Calculated properties

Crystal & Method & Result \\
\hline
face-centered cubic Pt(111) deposited on hexagonal PdTe(0001), fit 4 & r²SCAN+rVV10 & d$_{min}$ (film–substrate) 2.59 Å; work function of Pt minus that of PdTe 1.35 eV \\
MAX-phase V$_{2}$GaC(0001) deposited on orthorhombic ZnSiN$_{2}$(010), fit 2 & r²SCAN+rVV10 & d$_{min}$ (film–substrate) 1.91 Å; interface dipole potential step ΔV 0.522 eV \\
Pm-3m AuZn(100) on P63mc ZnO(10-10) & r²SCAN+rVV10 & d$_{min}$ (film–substrate) 1.95 Å; interface dipole potential step ΔV -0.381 eV \\
orthorhombic NiGe(001) deposited on cubic CaO(100) & r²SCAN+rVV10 & d$_{min}$ (film–substrate) 1.92 Å; interface dipole potential step ΔV 2.52 eV \\
monoclinic MoO$_{2}$(010) deposited on monoclinic Ga$_{2}$O$_{3}$(100) & r²SCAN+rVV10 & d$_{min}$ (film–substrate) 2.45 Å; interface dipole potential step ΔV -0.235 eV \\
P-3m1 TiTe2(0001) on P-3m1 CaMg2Bi2(0001) & r²SCAN+rVV10 & d$_{min}$ (film–substrate) 2.88 Å; interface dipole potential step ΔV 0.885 eV \\
rutile-type RuO$_{2}$(100) deposited on orthorhombic MoO$_{3}$(100) & r²SCAN+rVV10 & d$_{min}$ (film–substrate) 2.55 Å; interface dipole potential step ΔV -0.836 eV \\
fcc Cu(100) deposited on cubic BaSnO$_{3}$(100) & r²SCAN+rVV10 & d$_{min}$ (film–substrate) 2.08 Å; interface dipole potential step ΔV 0.654 eV \\
hexagonal close-packed Lu(0001) deposited on 4H SiC(0001)B, fit 2 & r²SCAN+rVV10 & d$_{min}$ (film–substrate) 2.32 Å; interface dipole potential step ΔV -0.677 eV \\
CsCl-type PrMg(100) deposited on cubic CaS(100) & r²SCAN+rVV10 & d$_{min}$ (film–substrate) 2.89 Å; interface dipole potential step ΔV 0.348 eV \\
cubic Laves phase NdMg$_{2}$(111) deposited on cubic MgS(100) & r²SCAN+rVV10 & d$_{min}$ (film–substrate) 2.76 Å; interface dipole potential step ΔV 0.232 eV \\
TiO$_{2}$(101) (I4$_{1}$/amd) deposited on cubic Si(111), fit 2 & r²SCAN+rVV10 & d$_{min}$ (film–substrate) 1.69 Å \\
orthorhombic Pd$_{2}$B(101) deposited on B1 MgO(100), fit 2 & r²SCAN+rVV10 & d$_{min}$ (film–substrate) 2.38 Å; interface dipole potential step ΔV 1.46 eV \\
CaF2-type NiSi$_{2}$(111) deposited on SiO$_{2}$(101) (I-42d) & r²SCAN+rVV10 & d$_{min}$ (film–substrate) 1.63 Å; interface dipole potential step ΔV -0.886 eV \\
hexagonal WN(0001) deposited on cubic Li$_{2}$Te(111) & r²SCAN+rVV10 & d$_{min}$ (film–substrate) 1.95 Å; interface dipole potential step ΔV 2.97 eV \\
NaCl-type ThP(100) deposited on cubic Si(100) & r²SCAN+rVV10 & d$_{min}$ (film–substrate) 2.36 Å; interface dipole potential step ΔV -1.66 eV \\